First-principles data

We ran r2SCAN on monoclinic Sn₆Mg₅ (C2/m, No. 12) and found that its calculated band gap including spin-orbit coupling is 0.00 eV.

We ran HSE06 on tetragonal AlHgSe₂ (I4/mcm, No. 140) and found that its calculated band gap including spin-orbit coupling is 0.00 eV.

We ran HSE06 on tetragonal ScLi₂SbO (P4/mmm, No. 123) and found that its calculated band gap including spin-orbit coupling is 0.00 eV.

When orthorhombic InIr₂Ca₂ (Immm, No. 71) is calculated with r2SCAN, the calculated band gap including spin-orbit coupling is 0.00 eV.

When orthorhombic IrRh₄Fe₃ (Pmma, No. 51) is calculated with r2SCAN, the calculated band gap including spin-orbit coupling is 0.00 eV.

We ran r2SCAN on Ca2Ir3PtGe4 (P-4m2) and found that its calculated band gap including spin-orbit coupling is 0.00 eV.

When monoclinic Pd₄TiHf₂P₄ (Pm, No. 6) is calculated with HSE06, the calculated band gap including spin-orbit coupling is 0.00 eV.

When tetragonal Hg₂TeSe (I4̄2d, No. 122) is calculated with HSE06, the calculated band gap including spin-orbit coupling is 0.00 eV.

When monoclinic MoNbTe₄ (Pm, No. 6) is calculated with r2SCAN+rVV10, the calculated band gap including spin-orbit coupling is 0.00 eV.

When FrCuAm2S4 (Cmcm) is calculated with r2SCAN+rVV10, the calculated band gap including spin-orbit coupling is 0.00 eV.

When tetragonal Ga₄AuRh₅ (P4/mmm, No. 123) is calculated with r2SCAN, the calculated band gap including spin-orbit coupling is 0.00 eV.

When orthorhombic Au₃AgBa₄ (Pmm2, No. 25) is calculated with r2SCAN, the calculated band gap including spin-orbit coupling is 0.00 eV.